Simulation summary

r2SCAN+rVV10 with HSE06 band edges run on α-SnO (space group P4/nmm), interstitial Cr (remark: an unsure finite-size correction; a lower state may be missing; less sure for a partly filled d or f shell; this method missed its lab check) finished: ε(+1/0) − Ev = 0.27 eV, Ec − ε(+1/0) = 0.00 eV
DFT-r2SCAN run on α-aluminum oxide, ruthenium-for-aluminum substitution, total spin moment of 1 μB in the -2 charge state and 2 μB in the -3 charge state, with a metastable structure in the -2 charge state (remark: one charge is never the lowest (negative U); this method missed its lab check) finished: ε(-2/-3) − Ev = 6.39 eV, Ec − ε(-2/-3) = 0.76 eV
G0W0 from r2SCAN + r2SCAN relaxation energies run on rhombohedral ordered PbZr₀.₅Ti₀.₅O₃ (space group R3m), molybdenum-for-lead substitution, Wyckoff 3a site, 9-fold coordinated by O, mean neighbour distance 2.77 Å (remark: a lower state may be missing; less sure for a partly filled d or f shell; the carriers may be the host's own; a charge may not be stable; the host's gap is unsure; not converged with the cell's size; not checked against measurements) finished: ε(-3/-4) − Ev = 3.58 eV
G0W0 from r2SCAN + r2SCAN relaxation energies run on monoclinic hafnia, sulfur-for-oxygen substitution, 4e site, 3 Hf + 1 O neighbors, mean distance 2.19 Å (remark: the host's gap may be too narrow; the carriers probably lie mostly on the host's atoms; not converged with the cell's size; not checked against measurements) finished: ε(+2/0) − Ev = 2.09 eV
DD-r2SCAN run on bixbyite indium(III) oxide (space group Ia3̄), oxygen self-interstitial, spin magnetic moments of 1 and 0 μB in charge states -1 and -2, respectively (remark: one charge is never the lowest (negative U)) finished: ε(-1/-2) − Ev = 2.56 eV, Ec − ε(-1/-2) = 0.96 eV
r2SCAN+rVV10+SOC run on B adatom on a freestanding 2H-WSe₂ monolayer (remark: the same atoms are lower as another defect; such values missed their lab check) finished: ε(+1/0) − Ev = 0.56 eV, Ec − ε(+1/0) = 0.85 eV, defect level ε(+1/0) with respect to the vacuum level = -4.53 eV, ε(0/-1) − Ev = 1.46 eV, Ec − ε(0/-1) = -0.05 eV, defect level ε(0/-1) with respect to the vacuum level = -3.63 eV
DFT-HSE06 run on 3C-silicon carbide (space group F4̄3m), beryllium-for-silicon substitution, most stable geometry for each charge state (remark: not checked against measurements) finished: ε(-1/-2) − Ev = 1.23 eV, linear pressure coefficient of ε(-1/-2) − E_VBM = -3 meV/GPa, linear pressure coefficient of E_CBM − ε(-1/-2) = 0 meV/GPa; vs expt.: SiC (6H, P63mc): defect level above the valence band = 600 meV (for Be, 300 to 1000 K, acceptor, second of two levels, Hall data)
DFT-HSE06 run on Mo_S–V_S complex with both defects in the same S plane of free-standing monolayer 2H-MoS₂ (remark: such values missed their lab check) finished: ε(+1/0) − Ev = 0.48 eV, Ec − ε(+1/0) = 1.74 eV, defect level ε(+1/0) with respect to the vacuum level = -5.89 eV, ε(0/-1) − Ev = 1.67 eV, Ec − ε(0/-1) = 0.55 eV, defect level ε(0/-1) with respect to the vacuum level = -4.70 eV